Simulation summary

## beta-PbO (space group Pbcm), (100) surface
band alignment in G0W0 (on r2SCAN's bands) results
E<sub>vac</sub> − E<sub>VBM</sub> at the G0W0 level: 5.81 eV
depth of the G0W0 quasiparticle conduction band edge below the vacuum level: 2.76 eV
energy barrier for hole injection from silicon at the most stable face in one-shot GW: -0.13 eV
lower of the G0W0 electron and hole injection barriers from silicon: -0.13 eV
G0W0 conduction band offset at the most stable surface relative to silicon: 1.85 eV